Simulation summary

HfZrIr4Zn2 (space group P4/mmm), neutral Hf-on-Zr antisite, 32-atom cell, from the pure elements by DFT (r2SCAN) -> E_f -0.25 eV
cubic perovskite TlMnCl3 (space group Pm-3m), neutral Tl vacancy, 30-atom cell, from the pure elements by DFT-PBEsol -> E_f 1.80 eV
ZrNb5N6 (space group No. 155), neutral O_i, vs. pure elements, 48 atoms/cell by mBEEF (remark: doubtful: it includes the strain energy of another functional's geometry) -> E_f 0.47 eV
Rb2NbBr4I2 (space group I4/mmm), neutral I vacancy, 36-atom cell, from the pure elements by DFT-PBEsol (remark: doubtful: a missing or small moment may come from starting with too little spin, or none) -> E_f 2.01 eV
SnPtGe (space group No. 216), neutral Va_Ge, vs. pure elements, 24 atoms/cell by AM05 (remark: doubtful: it includes the strain energy of another functional's geometry) -> E_f 0.77 eV
ordered PtSSe0.75Te0.25 (space group No. 156), neutral H_i, vs. pure elements, 36 atoms/cell by PET-MAD-S 1.6 (machine-learned potential) (remark: doubtful: it includes the strain energy of another functional's geometry) -> E_f 0.38 eV
Zn2Cr3GaSe8 (space group No. 166), neutral Ga_Cr, vs. pure elements, 28 atoms/cell by hybrid DFT (HSE06) (remark: not the ground state; doubtful: it includes the strain energy of another functional's geometry) -> E_f 0.97 eV
ordered Mg0.25Zn0.75S0.875Se0.125 (space group No. 8), neutral Va_Mg (site 2 of 2), vs. pure elements, 32 atoms/cell by hybrid DFT (HSE06) (remark: doubtful: it includes the strain energy of another functional's geometry) -> E_f 6.32 eV
Sc3Ru2In3 (space group No. 157), neutral In_i, vs. pure elements, 24 atoms/cell by DFT-PBEsol -> E_f 1.67 eV
GaAl5P2As4 (space group No. 156), neutral Ga_Al (site 4 of 5), vs. pure elements, 48 atoms/cell by r2SCAN+D3(BJ)-ATM -> E_f 0.42 eV
Mg2FeCo3 (space group No. 166), neutral Co_Fe, vs. pure elements, 24 atoms/cell by PET-OMat-S (machine-learned potential) -> E_f -0.11 eV
LiPd2 (space group No. 227), neutral Va_Pd, 24-site supercell, μ_Li at the Li-rich limit by DFT (r2SCAN) (remark: doubtful) -> E_f 1.11 eV
Cd6HgSe7 (space group No. 160), neutral Va_Cd (site 1 of 6), vs. pure elements, 42 atoms/cell by PET-MAD-S 1.6 (machine-learned potential) -> E_f 3.31 eV
ordered In0.25Ga0.75Sb (space group No. 156), neutral Ga_In, vs. pure elements, 32 atoms/cell by MS-PBEl (remark: doubtful: it includes the strain energy of another functional's geometry) -> E_f -0.21 eV
Zr5Sb3 (space group No. 193), neutral Sb_Zr (8-fold site), 48-site supercell, μ_Sb at the Sb-rich limit by MACE-MPA-0 (machine-learned potential) -> E_f 1.18 eV
In4GaAs3Sb2 (space group Cm), neutral In vacancy (site 1 of 4), 30-atom cell, from the pure elements by DFT-PBEsol (remark: doubtful) -> E_f 2.26 eV